- Hf3 Se2 (I4/mmm, tetragonal), ultrathin sheet, 1-layer: optB86b-vdW (remark: doubtful: the average over energy may be far from the value at the Fermi level itself, and can even change the other way) density of states within about 0.2 eV of the Fermi energy 0.287 states/eV per atom
- Ni1 Rh3(110) surface (Pmmm, orthorhombic), slab thickness = 10.8 Å: PBEsol average nearest-neighbor distance 2.574 Å, slab thickness between the outermost nuclei 8.542 Å, shortest nearest-neighbor distance 2.546 Å
- Ca1 Ga3 Mg1(100) surface (I-4m2, tetragonal), slab thickness = 6.3 Å: r2SCAN (remark: doubtful: the cells may differ in a second way, such as a distortion that only some of them made, so their differences needn't come from the stated change) density of states within about 0.2 eV of the Fermi energy 0.660 states/eV per atom
- Li2 Na1 Sb1 (Fm-3m, cubic): HISS+SOC calculated band-gap energy 1.27 eV
- Ta3Mo2 (R-3m), Zr substituting for Ta (next to 7 Mo and 7 Ta), 1 in 21: r2SCAN density of states within about 0.4 eV of the Fermi energy 0.759 states/eV per atom
- Ge1 Ir1 Mn1 Ti1 (F-43m, cubic), neutral Ge-on-Ir antisite (Ge$_{\mathrm{Ir}}$), 32-site supercell: r²SCAN+rVV10 M$_{tot}$ per cell 1 μ_B, max. atomic spin moment m$_s$ 0.284 μ_B
- TiTa (P4/nmm): LDA density of states within about 0.2 eV of the Fermi energy 1.860 states/eV per atom, mean Fermi velocity ⟨v$_F$⟩ 3.255 10⁵ m/s
- In2 La4 O1 (I4/mmm, tetragonal), neutral vacant La site (Va$_{\mathrm{La}}$) (next to 2 O), 35-site supercell: PBEsol density of states within about 0.4 eV of the Fermi energy 0.969 states/eV per atom
- Ta$_2$AlC MAX phase(10-10) surface (P6$_3$/mmc, hexagonal), slab thickness = 13.3 Å: r2SCAN density of states within about 0.2 eV of the Fermi energy 0.434 states/eV per atom
- BaSiO3 (P212121), Ge substituting for Si, 12.5% Ge: HSE06 a-axis lattice constant 4.587 Å, b 5.644 Å, c-axis length 12.60 Å, mean dopant–neighbour distance over the 4 closest atoms 1.751 Å, ΔV$_{atom}$/V$_{atom}$ 0.791 %
- Rh4Pt5 (I4/mmm): PBEsol cell volume per atom 14.3 A^3/atom
- ordered Zr$_{0.5}$Ti$_{0.5}$N(10-10) surface (P-3m1, trigonal), slab thickness = 9.0 Å: HSE06 work function Φ 3.74 eV
- SrLaAgIn (F-43m), (110) surface, 5.5 Å film: SevenNet-l3i5 (machine-learned potential) E$_{surf}$ 0.35 J/m^2
- PbPdO$_2$ (lead palladium oxide) (Imma, orthorhombic): PBEsol density of states within about 0.4 eV of the Fermi energy 0.109 states/eV per atom
- La2 Mg1 Sn8 (P4/mmm, tetragonal): r2SCAN density of states within about 0.4 eV of the Fermi energy 0.512 states/eV per atom
- Ga1 O1 Sc3, slab cut parallel to the (110) plane, thickness: approx. 13 Å, indexing: ordered cell, substitution: Bi for outermost Sc: HSE06 density of states within about 0.2 eV of the Fermi energy 0.270 states/eV per atom